First-principles data

Crystal  Space group  Functional  Result
Ni3PdPt3  R-3  DFT-r2SCAN  mean Bader charge on nickel atoms 0.35 e; mean Bader charge on palladium atoms -0.07 e; mean Bader charge on platinum atoms -0.33 e
Rb4As2S5  Cm  r2SCAN+rVV10  mean Bader charge on rubidium atoms 0.82 e; mean Bader charge on arsenic atoms 0.76 e; mean Bader charge on sulfur atoms -0.96 e
Ca2Co2RhIr2B4  Fmmm  DFT-r2SCAN  mean Bader charge on calcium atoms 1.41 e; mean Bader charge on cobalt atoms -0.10 e; mean Bader charge on rhodium atoms -0.48 e; mean Bader charge on iridium atoms -0.58 e; mean Bader charge on boron atoms -0.24 e
Sc4SnGeC2  P-6m2  DFT-r2SCAN  mean Bader charge on scandium atoms 1.66 e; mean Bader charge on tin atoms -1.02 e; mean Bader charge on germanium atoms -1.20 e; mean Bader charge on carbon atoms -2.21 e